## Sc10In3Te3 [P-62m], neutral Sc vacancy (next to 3 In, 2 Sc and 3 Te), 32-atom cell
r²SCAN results
mean outward relaxation of the nearest neighbours around the defect: -0.053 angstrom
largest displacement magnitude among host-lattice atoms: 0.145 angstrom

## RhIr₃Y₂ [No. 166], neutral yttrium-on-rhodium antisite defect (Y_{Rh}), 24-atom cell
GGA-PBEsol results
electronic density of states near the Fermi level (within about 0.4 eV): 0.785 states/eV per atom